Calculated properties

1. Si(110), with one H on each top Si atom versus amorphous SiO2 with 4.1 OH per nm², initial uptake of AsH3 with no inhibitor, precursor partial pressure 10 Pa: transition-state theory on HSE06-D3(BJ)//r2SCAN+rVV10 (no better than guessing on published processes) (remark: r2SCAN+rVV10 missed its lab check on sticking probabilities; first steps on ideal surfaces, not a film's selectivity; one patch of a glass that a learned potential made; the limits are for a further step that takes 1 s or no time; the slab has a lower form; this approach missed its lab check on selectivity) lower limit of log10 of the uptake rate on H-terminated Si(110) over that on SiO2 (400 °C) -0.6, lower limit of log10 of the uptake rate on H-terminated Si(110) over that on SiO2 (500 °C) -0.5, lower limit of log10 of the uptake rate on H-terminated Si(110) over that on SiO2 (600 °C) -0.4, upper limit of log10 of the uptake rate on H-terminated Si(110) over that on SiO2 (400 °C) 4.0, upper limit of log10 of the uptake rate on H-terminated Si(110) over that on SiO2 (500 °C) 3.5, upper limit of log10 of the uptake rate on H-terminated Si(110) over that on SiO2 (600 °C) 3.1